compound & system & method & remark & mean length of the stretching bonds [Å] \\
\hline
amorphous SiO2 surface model (OH coverage = 4.1 nm⁻²) & band of the O-H stretch of hydrogen-bonded OH bonded to Si (one mode per cell) at the reacting site after the step O-H* + HfCl4 → O-HfCl3* + HCl, cell area 1.5 nm² & DFT-PBEsol & one small patch, and a learned potential made the glass; the product may have lower forms & 0.992 \\
otherwise hydrogen-saturated 2×1 silicon (001) surface & band of the symmetric Ge-H stretch of GeH3 bonded to Ge (one mode per cell) at the reacting site after the step Ge2H6(g) → GeH3* + GeH3* (at neighbouring atoms of two dimers in one row (bare Si and bare Ge)), cell area 2.4 nm² & rev-vdW-DF2 & the product may have lower forms & 1.542 \\